First-principles data

An In atom (neighbours O at 2.10, 2.11, 2.13 and 2.33 Å; H at 1.81 Å; nearest metal Ga at 2.91 Å; 1.81 Å from the defect) at interstitial H (charge -1; as H on metal; nearest metals In at 1.8 Å, In at 2.0 Å, Ga at 3.0 Å, Ga at 3.0 Å and In at 3.1 Å) in amorphous InGaZnO4 (a-InGaZnO4) was studied in r²SCAN (remark: not checked against measurements; a learned potential made the glass; usually not the lowest form at this charge; includes a lasting rearrangement of the glass; without the cell's charged background, about 0.2 eV higher per unit of positive charge; with the core hole its sign may differ), where its initial-state ΔBE(In 1s) vs. the In mean in the defect-free film equals 0.28 eV and its initial-state In 1s core-level binding energy shift relative to the same atom in the defect-free structure equals 0.04 eV.